Simulation summary

According to HSE06 hybrid DFT, Mo on Ti's site in rutile TiO2 in P42/mnm (charge +1, spin 1/2, about Cs symmetry, nucleus: Ti with 6 O at 1.94 to 2.01 Å, 3.6 Å from the atom with the most spin, mean of 2 alike) (remark: not checked against measurements; its structure isn't quite that of the measured centre) has a quadrupole coupling eQVzz/h of ⁴⁷Ti of -18.7 MHz and a field-gradient asymmetry η of 0.36.